First-principles data

1. YGe3 (space group No. 63), r2SCAN structure, axes c < a < b: r2SCAN meta-GGA specific Sharvin conductance, (001) plane 0.565 ×10¹⁵ S/m², specific Sharvin conductance, (100) plane 0.546 ×10¹⁵ S/m², specific Sharvin conductance, (010) plane 0.226 ×10¹⁵ S/m², specific Sharvin conductance, (110) plane 0.540 ×10¹⁵ S/m², specific Sharvin conductance, (101) plane 0.525 ×10¹⁵ S/m², specific Sharvin conductance, (011) plane 0.558 ×10¹⁵ S/m²
2. SiCl4 on clean ZrN(100), coverage 0.73 per nm², reacted: split into SiCl3 (on Zr) and Cl (on Zr), 1 Si-Cl bond opened: rev-vdW-DF2 (remark: the same calculation in r2SCAN+rVV10 missed its lab check; other products may be lower) ΔE_ads, reactive, from the gas phase (exothermic < 0) -3.69 eV
3. gas-phase abstraction Ru(cymene)(tmm) + OH → Ru(cyclo[C(CH(CH3)2)CHCHC(CH2)CHCH])(tmm) + H2O, cymene: p-cymene, tmm: trimethylenemethane: ωB97M-V//ωB97X-D3(BJ) (remark: this method missed its lab check on activation energies) H(TS) − H(separated reactants) at 298 K on the doublet (S = 1/2) surface -40.9 kJ mol⁻¹
4. gaseous SiH2(NsBu2), name: (di-sec-butylamido)dihydridosilicon: binary-encounter-Bethe (BEB) theory on Hartree-Fock orbitals with an ωB97M-V threshold (remark: not checked against measurements) ⟨σ_ion v⟩ for Maxwellian electrons at kT_e = 2 eV 9.7e-16 m³/s, ⟨σ_ion v⟩ for Maxwellian electrons at kT_e = 3 eV 5.9e-15 m³/s, ⟨σ_ion v⟩ for Maxwellian electrons at kT_e = 5 eV 3.5e-14 m³/s, ⟨σ_ion v⟩ for Maxwellian electrons at kT_e = 10 eV 1.8e-13 m³/s
5. R-type MoSe2 homobilayer with AbA BcB stacking, at -1% biaxial strain, sites lettered from the bottom, anions in capitals: rev-vdW-DF2 with spin-orbit coupling (remark: not checked against measurements) valence-band maximum (VBM) at K vs. vacuum above the slab -5.394 eV, layer 1 character of the valence-band maximum (bottom layer = 1) 1 %, layer 2 character of the valence-band maximum (bottom layer = 1) 99 %, E_CBM(0.55 Γ→K) − E_vac (top side) -4.211 eV, CBM weight on layer 1 from the bottom 58 %, CBM weight on layer 2 from the bottom 42 %
6. freestanding (100)-oriented tetragonal HfO2 (P42/nmc) thin film with a thickness of 3 cation layers, indexed on a 3.6 × 3.6 × 5.2 Å cell, bare: HSE06 on r²SCAN+rVV10 geometries (remark: not checked against measurements) parent bulk phase energy with the monoclinic (P21/c) bulk set to zero 154.7 meV per cation
7. hexagonal La2O3, interstitial nickel (Ni_i): HSE06 hybrid DFT (remark: a lower state may be missing; less sure for a partly filled d or f shell; r2SCAN misplaces the host's 4f levels; a charge may not be stable; the carriers may be the host's own; the host's gap may be too narrow; this method missed its lab check) transition level (+3/+4) above Ev 0.20 eV, transition level (+3/+4) below Ec 5.07 eV
8. amorphous TiO2 with 4.1 OH per 100 Å² of surface, reaction BuPO3H2* → BuPO3H2 at a full inhibitor layer of butylphosphonic acid (bound by BuPO3H2 + OH* → PC4H10O3* + H2O; 3.4 per nm²), 1.46 nm² cell: rev-vdW-DF2//r²SCAN+rVV10 (remark: r2SCAN+rVV10 missed its lab check on layers' densities and losses; from a constrained structure, not a true saddle; one patch of a glass that a learned potential made) activation barrier 0.04 eV
9. isolated system of one neutral tellurium atom and one neutral barium atom, lowest electronic state found, classical scattering by the repulsive part of the potential, by centre-of-mass energy: scalar-relativistic MP2 (remark: not checked against measurements; less sure, as one determinant describes the pair poorly) transport cross section at 1000 eV 2.19 Å², transport cross section at 3000 eV 1.15 Å²
10. the gas-phase dissociation WH2F4 → WH2F3 + F: CCSD(T)//ωB97X-D3(BJ) (remark: not checked against measurements) dissociation energy at 0 K 4.83 eV
11. bare Mo(110), reaction MoO2Cl2 → MoO2Cl* + Cl* at a full inhibitor layer of 3-hexyne (bound by hexyne → C6H9* + ½ H2; 3.3 per nm²), 1.54 nm² cell: rev-vdW-DF2//r²SCAN+rVV10 (remark: not checked against measurements) energy of the adsorbed products relative to the separated reactants -2.26 eV
12. the gas-phase ion-pair formation e⁻ + Fe(CO)4(SMe2) → Fe(CO)3(SMe2)⁻ + CO⁺ + e⁻: r²SCAN-D4//ωB97X-D3(BJ) (remark: not checked against measurements; the double hybrid and the other functionals disagree) thermochemical threshold at 0 K 13.88 eV
13. a-InGaZnO4 at a low density of 5.53 g/cm³, O atom (bonded to 1 In, 1 Ga and 1 Zn; 3.52 Å from the defect) at an O vacancy (charge +2; the missing O was bonded to 2 In, 1 Ga and 1 Zn; nearest metals Ga at 2.2 Å, In at 2.3 Å, In at 2.6 Å, Zn at 3.7 Å and Zn at 3.7 Å): r2SCAN meta-GGA (remark: such values missed their lab check; a learned potential made the glass; includes a lasting rearrangement of the glass) ¹⁷O QCC (C_Q) -5.11 MHz, electric-field-gradient (EFG) asymmetry η 0.77
14. aqueous [RuO(HO2)(O2)(OH)(H2O)], trigonal bipyramidal, triplet, ligand bound by 2 O, protonated at O; ligand, in any protonation state: peroxide: B3LYP-D4/C-PCM with no outer waters (remark: a ligand is largely a radical, so the oxidation state is only formal) highest harmonic frequency 3758 1/cm
15. α-quartz SiO2(0001) with 9.7 geminal silanols per nm², ordered monolayer of the silanetriol C6H8O3Si (O-H* + R-Si(OH)3 → O-Si(OH)2R* + H2O, R = phenyl), 4.87 molecules per nm², 2 per cell: optB88-vdW on rev-vdW-DF2 geometries (remark: this kind of calculation missed its lab check; such changes were mostly too negative; the silanes aren't cross-linked; includes a rearrangement of the surface) coating-induced work function change Δφ from the vacuum level shift under flat-band conditions -1.85 eV
16. Pt2Al3 (space group No. 164), aluminum vacancy (V_Al): r2SCAN meta-GGA (remark: not checked against measurements) ΔVm for basal-plane hops 5.7 Å^3, Vineyard prefactor of the jump rate, basal-plane hop 13 THz, absolute value of the imaginary vibrational frequency at the transition state for diffusion within the basal plane 4.3 THz